ZrPtPb (F-43m) | r²SCAN | volume 23 Å³ per atom
BBe3V2 (Cmcm) | r²SCAN | density 4.34 g/cm³ | energy above competing phases 87 meV/atom | cohesive energy 4.85 eV/atom | states at Fermi level 0.53 per eV per atom